Within r2SCAN+U, SrFe2(P2O7)2 (P-1, triclinic) (temperature: 300 K) is found to have a lattice thermal conductivity (a) of 2.7 W/(m K), a lattice thermal conductivity (b) of 3.1 W/(m K) and a lattice thermal conductivity (c) of 2.1 W/(m K).
Within DFT (r2SCAN), distorted perovskite CaHfS3 (temperature: 600 K) is found to have a lattice thermal conductivity of 1.3 W/(m K), an isotopically pure lattice thermal conductivity of 1.3 W/(m K), a lattice thermal conductivity in 100 nm grains of 1.1 W/(m K), a lattice thermal diffusivity of 0.70 mm²/s, an isochoric heat capacity of 1.85 MJ/(m³ K) and a heat capacity weighted anharmonic linewidth percent of frequency of 5.9.
Ba3As2P (P-62m, hexagonal) (temperature: 300 K) was studied in r2SCAN+rVV10, where its lattice thermal conductivity (a) equals 2.6 W/(m K), its lattice thermal conductivity (b) equals 2.6 W/(m K) and its lattice thermal conductivity (c) equals 2.6 W/(m K).
Within DFT (r2SCAN), BaSc2S4 (Pnma, orthorhombic) (temperature: 600 K) is found to have a lattice thermal conductivity (a) of 1.4 W/(m K), a lattice thermal conductivity (b) of 2.7 W/(m K) and a lattice thermal conductivity (c) of 1.3 W/(m K).
AgIn4SbSe8 (R3m, rhombohedral) (temperature: 300 K) was studied in r2SCAN+rVV10 (remark: metallic, and in good metals electrons carry most of the heat; the lattice part leaves out scattering by electrons, so may be too high), where its lattice thermal conductivity (a) equals 1.1 W/(m K), its lattice thermal conductivity (b) equals 1.1 W/(m K) and its lattice thermal conductivity (c) equals 1.1 W/(m K).
CaLaMgAl2Si3O12(OH) (P2_1/m, monoclinic) (temperature: 600 K) was studied in DFT (r2SCAN), where its lattice thermal conductivity (a) equals 2.1 W/(m K), its lattice thermal conductivity (b) equals 2.7 W/(m K) and its lattice thermal conductivity (c) equals 2.0 W/(m K).
Within DFT (r2SCAN), TiMnIrGe (F-43m, cubic) (temperature: 600 K) is found to have a lattice thermal conductivity of 6.0 W/(m K), an isotopically pure lattice thermal conductivity of 6.1 W/(m K), a lattice thermal conductivity in 100 nm grains of 4.6 W/(m K), a lattice thermal diffusivity of 2.0 mm²/s, an isochoric heat capacity of 3.04 MJ/(m³ K) and a heat capacity weighted anharmonic linewidth percent of frequency of 1.1.
Within DFT (r2SCAN), HgWO4 (C2/c, monoclinic) (temperature: 600 K) is found to have a lattice thermal conductivity of 1.5 W/(m K), an isotopically pure lattice thermal conductivity of 1.5 W/(m K), a lattice thermal conductivity in 100 nm grains of 1.4 W/(m K), a lattice thermal diffusivity of 0.55 mm²/s, an isochoric heat capacity of 2.78 MJ/(m³ K) and a heat capacity weighted anharmonic linewidth percent of frequency of 4.9.